First-principles data

Ir2Rh (I41/amd), (001) surface, 22.9 Å film by DFT (PBEsol) => DOS within ~0.2 eV of E$_F$ 1.097 states/eV per atom
mitrofanovite Pt3Te4 (R-3m), (11-20) surface, 10.0 Å film by r2SCAN meta-GGA => DOS within ~0.2 eV of E$_F$ 0.459 states/eV per atom
As1 Hf1 P1 (P4/nmm) by r2SCAN+SOC => DOS within ~0.2 eV of E$_F$ 0.328 states/eV per atom
HfTi3C2As2 (P3m1) by DFT (PBEsol) => DOS within ~0.2 eV of E$_F$ 0.602 states/eV per atom, polycrystalline shear modulus in the Voigt-Reuss-Hill approximation 81.28 GPa, Hill-averaged Young's modulus 211.8 GPa, elastic tensor component C$_{11}$ 236.9 GPa, elastic tensor component C$_{12}$ 151.9 GPa, elastic tensor component C$_{13}$ 134.5 GPa
WCrB (Immm), (100) surface, 9.1 Å film by HISS => DOS within ~0.2 eV of E$_F$ 0.316 states/eV per atom
Co1 Ge1 Nb1 (P6$_3$mc), (11$\bar{2}$0) surface plane, 8.0 Å film by DFT-LDA => DOS within ~0.2 eV of E$_F$ 0.849 states/eV per atom
Te6 V2 Zr1 (C2/m), free-standing 2D crystal, 1 layer by HSE06+D3(BJ) (remark: doubtful: the cells may differ in a second way, such as a distortion that only some of them made, so their differences needn't come from the stated change) => DOS within ~0.2 eV of E$_F$ 0.251 states/eV per atom, spin polarisation of the electronic states near the Fermi level 27.45 %, maximum site-projected spin moment 1.956 μ_B
Zr4RuAlC2 (P-6m2), (11-20) surface, 8.1 Å film by DFT-LDA => DOS within ~0.2 eV of E$_F$ 0.671 states/eV per atom
Sb2 Se1 Y3 (P$\bar{3}$m1) by HISS+SOC => DOS within ~0.2 eV of E$_F$ 0.263 states/eV per atom
Au5 Sc1 (P$\bar{6}$2m), (10$\bar{1}$0) surface plane, 4.3 Å film by r2SCAN meta-GGA (remark: doubtful) => DOS within ~0.2 eV of E$_F$ 0.563 states/eV per atom
Ba8 La1 (I4/mmm), (100) surface plane, 6.3 Å film by HSE06 hybrid DFT => DOS within ~0.2 eV of E$_F$ 1.718 states/eV per atom
N4 Ti1 V1 Zr2 (R3m), (11$\bar{2}$0) surface plane, 4.6 Å film by r2SCAN meta-GGA => DOS within ~0.2 eV of E$_F$ 0.588 states/eV per atom
B19′ NiTi, (001) surface plane, 13.9 Å film by r2SCAN+rVV10 => DOS within ~0.2 eV of E$_F$ 0.601 states/eV per atom
Cu4 Ga4 Sr1 (I4/m), (100) surface plane, 8.3 Å film by BLYP (remark: doubtful) => DOS within ~0.2 eV of E$_F$ 0.259 states/eV per atom
Mg1 Pd1 Zn1 Zr1 (F$\bar{4}$3m) by TM => DOS within ~0.2 eV of E$_F$ 0.506 states/eV per atom, ⟨v$_F$⟩ 3.895 10⁵ m/s
Ta3NbC (C2/m), (110) surface, 9.4 Å film by HSE06 hybrid DFT => DOS within ~0.2 eV of E$_F$ 0.647 states/eV per atom
Ga1 Sc1 Y1 (P4/nmm), (100) surface plane, 6.4 Å film by HSEsol => DOS within ~0.2 eV of E$_F$ 0.758 states/eV per atom
copper germanide (Cu$_3$Ge) (P6$_3$/mmc), (10$\bar{1}$0) surface plane, 13.6 Å film by HSE12s => DOS within ~0.2 eV of E$_F$ 0.254 states/eV per atom
C3 Mo1 N1 Ti3 (R3m), (11$\bar{2}$0) surface plane, 6.0 Å film by DFT-LDA => DOS within ~0.2 eV of E$_F$ 0.526 states/eV per atom
Hf2TiIrO8, (010) film, about 10 Å thick ({110} on the underlying tetragonal axes), with S for the outermost O by DFT-LDA (remark: doubtful: the smearing may have much effect on the result) => DOS within ~0.2 eV of E$_F$ 0.484 states/eV per atom, spin polarisation of the electronic states near the Fermi level -10.03 %, maximum site-projected spin moment 0.194 μ_B
Al4 Ge2 Ni1 Sc2 (I4/mmm) by DFT-LDA => DOS within ~0.2 eV of E$_F$ 0.356 states/eV per atom
Sc3 Se2 Si1 (Immm), (100) surface plane, 7.6 Å film by HSE06 hybrid DFT => DOS within ~0.2 eV of E$_F$ 0.377 states/eV per atom
ErMn2Ge2 (I4/mmm), (100) surface, 5.8 Å film by r2SCAN meta-GGA (remark: doubtful: the cell isn't fully relaxed) => DOS within ~0.2 eV of E$_F$ 1.091 states/eV per atom, spin polarisation of the electronic states near the Fermi level -33.05 %, maximum site-projected spin moment 3.889 μ_B
Ga1 Ni7 P2 (I4/mmm) by DFT (PBEsol) => DOS within ~0.2 eV of E$_F$ 0.533 states/eV per atom, polycrystalline shear modulus in the Voigt-Reuss-Hill approximation 82.50 GPa, Hill-averaged Young's modulus 218.7 GPa, elastic tensor component C$_{11}$ 311.0 GPa, elastic tensor component C$_{12}$ 149.8 GPa, elastic tensor component C$_{13}$ 165.5 GPa